First-principles data

compound  space group  functional  result
C6H8N4S  C2/c  r2SCAN+rVV10 shifted to the HSE06 gap  index of refraction at 43° to the a-axis for a wavelength of 589 nm 1.61; principal refractive index at 589 nm (axis inclined 11° to c) 2.02; RI at 589 nm (along b) 2.19
PdTeO4  P2_1/c  DFT-r2SCAN  Pd 4d orbital occupancy per atom 8.4; DOS-weighted average of E − E_VBM over occupied Pd 4d states -2.44 eV; Te 5s orbital occupancy per atom 0.8; DOS-weighted average of E − E_VBM over occupied Te 5s states -11.09 eV; Te 5p orbital occupancy per atom 1.3; DOS-weighted average of E − E_VBM over occupied Te 5p states -7.19 eV
Y2Ni4GeP3  P4mm  DFT-r2SCAN  Y 4d orbital occupancy per atom 2.3; band center ε_4d − E_F of occupied Y states -3.45 eV; Ni 3d orbital occupancy per atom 8.9; band center ε_3d − E_F of occupied Ni states -2.39 eV; Ge 4s orbital occupancy per atom 1.4; band center ε_4s − E_F of occupied Ge states -9.63 eV
AgZnMn4Se8  F-43m  DFT-r2SCAN  volume dependence of the magnetic moment, ∂ln m/∂ln V 0.58; bulk modulus of elasticity 67.1 GPa